{"compound": "monoclinic ZnMoO4", "space_group": "C2/c", "method": "r2SCAN", "calculated smallest direct gap [eV]": 3.199, "observed": "ZnMoO4 (wolframite, P2/c): band gap = 3.22 eV"}
{"compound": "CaV2O6", "space_group": "C2/m", "system": "-1.2% biaxial strain in the (001) plane", "method": "PBEsol", "energy relative to the unstrained cell [meV/atom]": 1.373, "mean in-plane stress, positive in tension [GPa]": -1.050}